Computed values

GW (G0W0@PBE) run on Al3As2Sb (P3m1), -4.5% biaxial strain in the (11-20) plane, other dimensions held finished: calculated smallest valence-to-conduction band gap at the same k-point = 1.596 eV
r2SCAN meta-GGA run on InB₂P₃ (Imm2) finished: calculated smallest valence-to-conduction band gap at the same k-point = 0.342 eV
GLLB-SC run on Si2CN4 (Aea2), +2.4% biaxial strain in the (001) plane, other dimensions held finished: calculated smallest valence-to-conduction band gap at the same k-point = 7.112 eV
HSEsol run on cuprous chloride (CuCl) (I4₁/amd) finished: calculated smallest valence-to-conduction band gap at the same k-point = 2.678 eV [lab value: CuCl (F-43m): band gap = 3.3 eV (at the zone centre)]